{"formula": "Ag", "sg": "Fm-3m", "case": "(001) surface, 10.1 Å film", "experiment": "Ag (Fm-3m): mean surface energy = 1.12 J/m² (solid at melting point)", "xc": "WC", "remark": "doubtful: it includes the strain energy of another functional's geometry", "γ_surf [J/m²]": 1.09}
{"formula": "sodium aluminum germanide (NaAlGe)", "sg": "#129", "case": "(100) face, 10.5 Å thin film", "xc": "MS2", "remark": "doubtful: it includes the strain energy of another functional's geometry", "γ_surf [J/m²]": 0.65}